Calculated properties

amorphous SiO$_2$ with 4.1 OH/nm², reaction [CH3O3S]* + Ru(tmm)(CO)3 → [CH3O3S]Ru(tmm)(CO)2* + CO (Ru(tmm)(CO)3 = tricarbonyl(trimethylenemethane)ruthenium) at a full inhibitor layer of methanesulfonic acid (bound by MeSO3H + OH* → CH3SO3* + H2O; 3.4 per nm²), A = 1.45 nm², P = 10 Pa | transition-state theory on optB88-vdW//r²SCAN+rVV10 (remark: not checked against measurements; from a constrained structure, not a true saddle; one patch of a glass that a learned potential made; the slab has a lower form; with estimated vibrations) | log10 of the net rate per site in s⁻¹, ignoring competing reactions (150 °C): -20.0 | log10 of the net rate per site in s⁻¹, ignoring competing reactions (250 °C): -16.5 | log10 of the net rate per site in s⁻¹, ignoring competing reactions (350 °C): -14.1
clean Ru(0001), reaction MoO2Cl2 → MoO2Cl* + Cl* at a full inhibitor layer of ethanol (bound by EtOH → C2H5O* + ½ H2; 5.7 per nm²), less one molecule per cell,, A = 1.57 nm², P = 10 Pa | transition-state theory on optB88-vdW//r²SCAN+rVV10 (remark: not checked against measurements; from a constrained structure, not a true saddle; the adsorbed precursor is ionized, so this holds only at about one per cell; the inhibitors move aside, over an unknown barrier; the top may be a constrained point on the way into the layer; with estimated vibrations) | log10 of the net rate per site in s⁻¹, ignoring competing reactions (250 °C): 2.5 | log10 of the net rate per site in s⁻¹, ignoring competing reactions (400 °C): 1.8 | log10 of the net rate per site in s⁻¹, ignoring competing reactions (550 °C): 1.3
Cu$_2$O(100) surface bearing 5.6 bridging OH groups per nm², representing the native oxide of copper, reaction Hf(NMe2)4 → Hf(NMe2)3* + NMe2* (Hf(NMe2)4 = tetrakis(dimethylamido)hafnium) at a full inhibitor layer of acetylacetone (enol) (bound by Hacac + OH* → C5H7O2* + H2O; 2.8 per nm²), A = 1.43 nm², P = 10 Pa | transition-state theory on optB88-vdW//r²SCAN+rVV10 (remark: not checked against measurements; a higher saddle may lie on the way; an unconfirmed saddle; in the adsorbed product the ligand only bridges to the surface; the product can fall back, so it assumes a further step that takes 1 s; with estimated vibrations) | log10 of the net rate per site in s⁻¹, ignoring competing reactions (150 °C): -40.7 | log10 of the net rate per site in s⁻¹, ignoring competing reactions (250 °C): -36.5 | log10 of the net rate per site in s⁻¹, ignoring competing reactions (350 °C): -33.5
amorphous Si$_2$N$_2$O functionalized with NH$_2$ at 1.7/nm², OH at 3.4/nm² and NH at 3.4/nm², reaction O-H* + SiH3Cl → O-SiH3* + HCl, A = 1.18 nm², P = 10 Pa | transition-state theory on ωB97M-V//r²SCAN+rVV10 (remark: r2SCAN+rVV10 missed its lab check on sticking probabilities; its edge-sharing tetrahedra may be unusually reactive; one patch of a glass that a learned potential made; the slab has a lower form; with estimated vibrations) | log10 of the net rate per site in s⁻¹, ignoring competing reactions (150 °C): -3.1 | log10 of the net rate per site in s⁻¹, ignoring competing reactions (250 °C): -2.5 | log10 of the net rate per site in s⁻¹, ignoring competing reactions (350 °C): -2.0 | log10 of the net rate per site in s⁻¹, ignoring competing reactions (450 °C): -1.7
bare Cu(111), reaction HfCp(NMe2)3 → C11H22HfN3* + H* (by C-H scission; HfCp(NMe2)3 = (cyclopentadienyl)tris(dimethylamido)hafnium), 0.88 nm² cell, gas at 10 Pa | transition-state theory on rev-vdW-DF2//r²SCAN+rVV10 (remark: this method missed its lab check on sticking probabilities; assumes that the H is carried off; crowded by its periodic images) | log10 of the net rate per site in s⁻¹, ignoring competing reactions (150 °C): 2.5 | log10 of the net rate per site in s⁻¹, ignoring competing reactions (250 °C): 1.6 | log10 of the net rate per site in s⁻¹, ignoring competing reactions (350 °C): 0.9 | log10 of the net rate per site in s⁻¹, ignoring competing reactions (450 °C): 0.5
amorphous Si$_3$N$_4$, surface groups: 4.3 NH$_2$/nm² + 4.3 NH/nm², reaction N-H* + Hf(OtBu)4 → N-Hf(OtBu)3* + tBuOH (Hf(OtBu)4 = tetrakis(tert-butoxo)hafnium), A = 2.33 nm², P = 10 Pa | transition-state theory on optB88-vdW//r²SCAN+rVV10 (remark: r2SCAN+rVV10 missed its lab check on sticking probabilities; its edge-sharing tetrahedra may be unusually reactive; one patch of a glass that a learned potential made; the slab has a lower form) | log10 of the net rate per site in s⁻¹, ignoring competing reactions (150 °C): 4.1 | log10 of the net rate per site in s⁻¹, ignoring competing reactions (250 °C): 3.7 | log10 of the net rate per site in s⁻¹, ignoring competing reactions (350 °C): 2.2 | log10 of the net rate per site in s⁻¹, ignoring competing reactions (450 °C): 1.0
amorphous HfO$_2$ with 6.7 OH/nm², reaction O-[C4H12NSi]* + HfCp(NMe2)3 → O-Hf(C5H5)(NMe2)2* + [C4H12NSi]NMe2 (HfCp(NMe2)3 = (cyclopentadienyl)tris(dimethylamido)hafnium) at a full inhibitor layer of bis(dimethylamino)dimethylsilane (bound by SiMe2(NMe2)2 + H* → SiC4H12N* + C2H7N; 1.7 per nm²), A = 1.19 nm², P = 10 Pa | transition-state theory on HSE06-D3(BJ)//r²SCAN+rVV10 (remark: not checked against measurements; a higher saddle may lie on the way; an unconfirmed saddle; one patch of a glass that a learned potential made; other bonds change too; with estimated vibrations) | log10 of the net rate per site in s⁻¹, ignoring competing reactions (150 °C): -23.5 | log10 of the net rate per site in s⁻¹, ignoring competing reactions (250 °C): -20.4 | log10 of the net rate per site in s⁻¹, ignoring competing reactions (350 °C): -18.3
clean W(110), reaction Ta(NtBu)(NMe2)3 → C10H26N4Ta* + H* (by C-H scission; Ta(NtBu)(NMe2)3 = (tert-butylimido)tris(dimethylamido)tantalum) at a full inhibitor layer of butanethiol (bound by BuSH → C4H9* + S* + ½ H2; 2.7 per nm²), less one molecule per cell,, A = 1.48 nm², P = 10 Pa | transition-state theory on rev-vdW-DF2//r²SCAN+rVV10 (remark: not checked against measurements; an unconfirmed saddle; assumes that the H is carried off; the inhibitors move aside, over an unknown barrier; with estimated vibrations) | log10 of the net rate per site in s⁻¹, ignoring competing reactions (150 °C): -4.7 | log10 of the net rate per site in s⁻¹, ignoring competing reactions (250 °C): -5.1 | log10 of the net rate per site in s⁻¹, ignoring competing reactions (350 °C): -5.3
clean Mo(110), reaction MoCl5 → MoCl4* + Cl* at a full inhibitor layer of isopropanol (bound by iPrOH → C3H7O* + ½ H2; 3.9 per nm²), A = 1.54 nm², P = 10 Pa | transition-state theory on r²SCAN+rVV10 (remark: not checked against measurements; other bonds change too; the inhibitors move aside, over an unknown barrier; the product can fall back, so it assumes a further step that takes 1 s; with estimated vibrations) | log10 of the net rate per site in s⁻¹, ignoring competing reactions (250 °C): 2.3 | log10 of the net rate per site in s⁻¹, ignoring competing reactions (400 °C): 1.8 | log10 of the net rate per site in s⁻¹, ignoring competing reactions (550 °C): 1.4
clean TiN(100) surface, reaction SiMe3(NHSiMe3) → hmds* + H* (by N-H scission, with the H going to the surface's N; SiMe3(NHSiMe3) = hexamethyldisilazane), A = 1.16 nm², P = 10 Pa | transition-state theory on rev-vdW-DF2//r²SCAN+rVV10 (remark: this method missed its lab check on sticking probabilities; the product can fall back, so it assumes a further step that takes 1 s; with estimated vibrations) | log10 of the net rate per site in s⁻¹, ignoring competing reactions (150 °C): -12.7 | log10 of the net rate per site in s⁻¹, ignoring competing reactions (250 °C): -12.9 | log10 of the net rate per site in s⁻¹, ignoring competing reactions (350 °C): -13.0 | log10 of the net rate per site in s⁻¹, ignoring competing reactions (450 °C): -13.0
amorphous Al$_2$O$_3$ with 7.2 OH/nm², reaction O-H* + MoO2Cl2 → O-MoO2Cl* + HCl at a full inhibitor layer of isopropanol (bound by iPrOH + OH* → C3H7O* + H2O; 3.6 per nm²), less one molecule per cell,, A = 1.11 nm², P = 10 Pa | transition-state theory on rev-vdW-DF2//r²SCAN+rVV10 (remark: not checked against measurements; one patch of a glass that a learned potential made; the slab has a lower form; with estimated vibrations) | log10 of the net rate per site in s⁻¹, ignoring competing reactions (250 °C): -0.7 | log10 of the net rate per site in s⁻¹, ignoring competing reactions (400 °C): -0.8 | log10 of the net rate per site in s⁻¹, ignoring competing reactions (550 °C): -0.8
clean Co(0001), reaction Ru(tmm)(CO)3 → C7H5O3Ru* + H* (by C-H scission; Ru(tmm)(CO)3 = tricarbonyl(trimethylenemethane)ruthenium) at a full inhibitor layer of 3-hexyne (bound by hexyne → C6H9* + ½ H2; 3.4 per nm²), less one molecule per cell,, A = 1.47 nm², P = 10 Pa | transition-state theory on r²SCAN+rVV10 (remark: not checked against measurements; an unconfirmed saddle; assumes that the H is carried off; the reference layer relaxed to a lower form; with estimated vibrations) | log10 of the net rate per site in s⁻¹, ignoring competing reactions (150 °C): -1.9 | log10 of the net rate per site in s⁻¹, ignoring competing reactions (250 °C): -1.8 | log10 of the net rate per site in s⁻¹, ignoring competing reactions (350 °C): -1.7